Au (Fm$\bar{3}$m, no. 225), Ca dissolved | RPBE on r2SCAN geometries (remark: the same calculation in r2SCAN missed its lab check on differences between solutes) | activation energy for vacancy-mediated diffusion at equilibrium, referenced to the most stable site 0.59 eV